r²SCAN ΔSCF on r²SCAN+rVV10 geometries predicts that a Si atom (in C6H14NSi; bonded to N, and to 3 Pt of the surface) of reacted SiH3(NiPr2) (split into C6H14NSi (on Pt) and 3 × H (on Pt)) on adsorbate-free Pt(111) (adsorption density 0.94 nm⁻²) (remark: its lab check passed, but had no case like this; other products may be lower) has a BE(Si 2p3/2) relative to the Fermi edge with single-line experimental calibration of 99.74 eV. binary-encounter-Bethe (BEB) theory on G0W0 levels//ωB97X-D3(BJ) predicts that gaseous SeH(OMe) (name: hydrido(methoxo)selenium) (remark: not checked against measurements) has an electron energy at the ionization cross section maximum of 72 eV. r²SCAN+rVV10 on rescaled rev-vdW-DF2 geometries predicts that Pd replacing one Rh atom at a depth of 0.5 Å in Si-terminated RhSi(011) (MnP structure) (crystal axes b, a, c in order of increasing length) (remark: the same calculation in rev-vdW-DF2 missed its lab check on pure metals) has an E_f(Pd_Rh) with respect to solid Pd and Rh of 0.25 eV and a ΔE_seg (this site minus the equivalent site at 3.3 Å depth) of -0.21 eV. r²SCAN+rVV10 predicts that (Y, Mo) co-doped monoclinic HfO2 (P21/c) with 6.25% Y and 3.12% Mo on the cation sites (unstressed, disorder represented by a single Hf29Y2MoO64 quasirandom cell) has a ⟨Z*⟩ of Y of 3.96 e, a ⟨Z*⟩ of Hf of 5.17 e, a ⟨Z*⟩ of Mo of 6.23 e and a ⟨Z*⟩ of O of -2.56 e. DFT-r2SCAN predicts that an O atom (neighbours Ga at 1.86 Å (which has 3 O), Zn at 2.01 Å (4 O), Zn at 2.04 Å (4 O), Zn at 2.06 Å (4 O); H at 2.14 Å; 2.14 Å from the defect) at an O vacancy with one H 3.4 Å away (charge 0; as H on metal; the missing O was bonded to 2 Ga and 1 Zn; the metals nearest to the vacant site are Ga at 1.3 Å, Ga at 2.0 Å, Zn at 2.6 Å, Zn at 3.1 Å and Zn at 3.4 Å) in a-InGaZnO (In:Ga:Zn = 1:1:2) (remark: a learned potential made the glass; this form is never the stable one in HSE06) has a s-projected atomic spin population (PAW sphere) of 0.005 electrons and a p component of the local spin magnetization in the PAW sphere of 0.065 electrons. RPBE on r²SCAN geometries predicts that Ga migration by the vacancy mechanism in Re in P63/mmc (on Re's site, paired with a vacancy of Re) (remark: not checked against measurements) has a 3D migration barrier of 1.72 eV, a maximum saddle-point energy of the dopant-moving jumps, with the lowest dopant–vacancy pair as zero of 0.94 eV and a solute–vacancy binding enthalpy at 0 K (positive when the pair is bound) of 0.28 eV. r²SCAN+rVV10 on r²SCAN geometries gives one impact of a neutral 25 eV H atom on rearranged form of amorphous Si3N4 with NH2 and NH (incident along the normal, on a line that passes 1.12 Å from N 4.2 Å below the top and 0.41 Å from Si 5.2 Å below the top, slab at 0 K, at the moment of the greatest force on the projectile) (remark: not checked against measurements; one trajectory, not a mean; a learned potential made the glass) a potential energy V (zero for the slab at rest with the projectile far away) of 18.12 eV. rev-vdW-DF2 predicts that an ordered monolayer of the thiol C11H25NS (R-SH → RS* + H*, R = 11-aminoundecyl, H* on a surface anion) on unmodified AlN (10-10) surface (remark: not checked against measurements; a small difference, which magnifies errors) has an energy change per molecule added on taking the packing density from 2.59 to 3.24 per nm² (negative if energy is released) of -3.9 eV and an energy change per molecule added on taking the packing density from 3.24 to 4.32 per nm² (negative if energy is released) of -3.9 eV. rev-vdW-DF2//r²SCAN+rVV10 gives the reaction Si-H* + InMe3 → Si-InMe2* + CH4 (ligand exchange on a hydrogen-ended surface) on (110)-oriented silicon with H termination (1 H per surface Si) (slab area 1.25 nm² per cell) (remark: not checked against measurements) an energy barrier relative to the adsorbed reactants of 1.18 eV, a transition-state energy relative to the separated reactants of 0.72 eV, an E(TS) − E(adsorbed products) of 2.02 eV and an overall kinetic barrier (largest E_later − E_earlier over all pairs of states, counting desorption) of 1.18 eV. DFT-HSE06 gives a Ni interstitial (Ni_i) in cubic scandia in Ia-3, #206 (remark: a lower state may be missing; a further charge may be stable; a charge may not be stable; the carriers may be the host's own; this method missed its lab check) a max. stable charge state q of 4 e. TASK on r²SCAN+rVV10 geometries predicts that a ferroelectric Pca2_1 ZrO2(001) film sandwiched between W(110) electrodes under short-circuit conditions (8 cation planes thick, bcc W strained to fit the film, abrupt single-domain model, polarization counted from cubic fluorite, with 1 O added for each outermost cation at its top interface) (remark: not checked against measurements) has a ferroelectric modulation of the two-interface mean electron barrier (P↑ minus P↓) of -0.61 eV. DFT-PBEsol gives an individual Cr adatom at the Hf(0001) B-step with triangular microfacets (remark: the same calculation in r2SCAN+rVV10 missed its lab check on metal adatoms) an adatom adsorption energy at the lower step edge, referenced to the isolated atom (negative if bound) of -3.767 eV. HISS predicts that hydrogen interstitial (H_i) in amorphous In-Hf oxide with In:Hf = 5:1 (averaged across sites) (remark: a learned potential made the glass; not checked against measurements; only 7 of 18 sites gave a value; in r2SCAN it would probably ionise first at some sites; a larger cell would probably lower r2SCAN's barrier at some sites) has a minimum barrier for a single hop converting M–H to hydroxyl, q = -1 of 1.07 eV. HSE06 + transition-state theory with a kT/h prefactor gives a near-interface dangling-bond defect on a C atom bonded to three Si atoms, in SiO2 on the polar (0001)/(000-1) surfaces of 4H-SiC (0.8 Å into the 4H-SiC from interface 2, the C face, (000-1), of 4H-SiC against SiO2, total charge 0, reaction: C• + NH3 → C-NH2 + H) (remark: one path at one site in one model; not checked against measurements) a log10(k_f/s⁻¹) with zero-point energy correction at 125 °C of -7.9, a log10(k_f/s⁻¹) with zero-point energy correction at 400 °C of 0.8, a log10 of the ZPE-corrected reverse rate constant in s⁻¹ at 125 °C of 1.7 and a log10 of the ZPE-corrected reverse rate constant in s⁻¹ at 400 °C of 6.5. harmonic transition-state theory on r²SCAN+rVV10//rev-vdW-DF2 predicts that the dissociation of adsorbed HCOOH into adsorbed HCOO and H on CH2CHCH2-precovered Rh(111) (3.0 CH2CHCH2 per nm²) (cell cross-section 1.01 nm^2) (remark: the same calculation in rev-vdW-DF2 missed its lab check on clean surfaces' barriers; the slab's lower magnetic state isn't used) has a log10 of the rate constant of the forward reaction in s⁻¹ at 200 °C of 12.5, a log10 of the rate constant of the forward reaction in s⁻¹ at 300 °C of 12.6, a log10 of the rate constant of the forward reaction in s⁻¹ at 400 °C of 12.7 and a log10 of the site-normalized backward rate constant in s⁻¹ at unit coverages, 300 °C of 4.1. HSE06 on r²SCAN geometries predicts that Mo diffusing interstitially in hexagonal vanadium aluminum carbide in P63/mmc, #194 (remark: not checked against measurements; a hybrid on so coarse a k-mesh is unreliable in a metal) has an E_m in the (001) plane of 1.03 eV. BEEF-vdW on rev-vdW-DF2 geometries gives an ordered monolayer of the amine C6H7N (R-NH2 → RNH2*, R = phenyl) on bare rutile TiO2(110) (remark: this kind of calculation missed its lab check; sensitive to the slab's thickness; at one density or more, not every molecule is bonded to the surface) a coverage Γ of lowest E per molecule (tested at 2.61, 3.49 and 5.23) of 2.61 molecules/nm². RPBE//r²SCAN+rVV10 gives the reaction InMe3 → InMe2* + Me* (dissociative adsorption) on W(110), with half a layer of O in threefold hollows (2×1) (1.13 nm² cell) (remark: r2SCAN+rVV10 missed its lab check on barriers; a barrierless path may exist) an activation barrier relative to the adsorbed state of 0.10 eV, a transition-state energy relative to the separated reactants of 0.54 eV, a ΔE‡_rev of 0.63 eV and an overall energy barrier (largest rise from any state to a later one) of 0.54 eV. DFT-HSE06 predicts that B on Si's site next to Ti on Hf's site in HfSiO4 in I41/amd (charge 0, spin 1/2, about Cs symmetry, nucleus: O with 1 Si at 1.64 Å, 1 Ti at 2.02 Å and 1 Hf at 2.31 Å, 2.84 Å from the atom with the most spin, mean of 2 alike) (remark: a lower, rearranged state exists) has an a_iso(¹⁷O) of -3.81 MHz, an axial component of the ¹⁷O hyperfine tensor, (A∥ − A_iso)/2 of -3.02 MHz, a ¹⁷O quadrupole coupling constant of -3.44 MHz, a η_Q of 0.64, an atomic spin population (Voronoi partitioning) of 0.016 electrons and a s-projected spin magnetization within the atom's PAW sphere of 0.001 electrons. rev-vdW-DF2//r²SCAN+rVV10 gives the reaction SiCl3CH3(g) → SiCl2CH3* + Cl* (dissociative adsorption) at the two atoms of one dimer (bare Si and bare Si) on otherwise H-saturated 3C-SiC(001)-2×1 slab (periodic surface cell, 1.52 nm²) (remark: r2SCAN+rVV10 missed its lab check on barriers) an activation barrier relative to the adsorbed state of 0.16 eV, a transition-state energy relative to the separated reactants of -0.35 eV, a ΔE‡_rev of 2.20 eV and an overall energy barrier (largest rise from any state to a later one) of 0.16 eV. PBEsol ΔSCF on r²SCAN+rVV10 geometries predicts that a Cl atom (bonded to Zr, and to Al of the surface; one of 2 alike) of intact adsorbed ZrCl4 on bare, unpassivated amorphous Al2O3 (adsorption density 0.90 nm⁻²) (remark: its lab check passed, but had no case like this; one small patch, and a learned potential made the glass; at best metastable, as a reacted form is lower) has a Cl 2p3/2 BE (vs. E_vac of the adsorbate-free surface, one-point calibration to experiment) of 205.34 eV. DFT-r2SCAN gives a Ga atom (bonded to 4 O; 2.14 Å from the defect) at an O vacancy with two H 3.9 and 4.1 Å away (charge 0; as two H on metals; the missing O was bonded to 3 Ga; the metals nearest to the vacant site are Ga at 2.1 Å, Ga at 2.1 Å, Ga at 2.8 Å, Ga at 2.9 Å and Ga at 2.9 Å) in amorphous indium-gallium oxide (1:5 In:Ga) (remark: such values missed their lab check; a learned potential made the glass; includes a lasting rearrangement of the glass) a NQCC C_Q for Ga-71 of -19.1 MHz and an asymmetry parameter η of the electric field gradient tensor of 0.61. HSE06 on r²SCAN geometries predicts that an O atom (bonded to 2 Ga and 1 Zn; 2.91 Å from the defect) at an O vacancy holding one H (charge -1; as H on metal; the missing O was bonded to 1 Ga and 3 Zn; nearest metals Zn at 1.5 Å, Ga at 1.7 Å, Zn at 2.0 Å, Zn at 2.3 Å and Ga at 3.5 Å) in a-InGaZnO (In:Ga:Zn = 1:3:6) (remark: such values missed their lab check; a learned potential made the glass; metals trap two of the electrons, and in HSE06 such forms are almost never as stable as charge +1) has a ¹⁷O quadrupole coupling C_Q (eQV_zz/h) of 6.19 MHz. DFT-r2SCAN gives In migration by the interstitial mechanism in Mo3Si in Pm-3n a Bader charge of In in the lowest-energy configuration of -0.10 e, a local magnetic moment on In in the most stable configuration of 0 Bohr magnetons, a ΔV_rel (ground state) of 28.3 Å^3, a minimum In-Mo distance in the ground state of 2.67 Å and a minimum In-Si distance in the ground state of 3.24 Å.